## interstitial hydrogen in amorphous InGaZnO₄ quenched at 3 K/ps, Fermi energy at EC, chemical potential set by ½H₂
HSE06 (relaxed in HSE06) results
remark: a learned potential made the glass; not checked against measurements
site-to-site variation (standard deviation) of ΔHf for the defect with charge +1: 0.18 eV
standard deviation of the formation energy over sites in charge state -1 (only hydride configurations counted for charge -1): 0.27 eV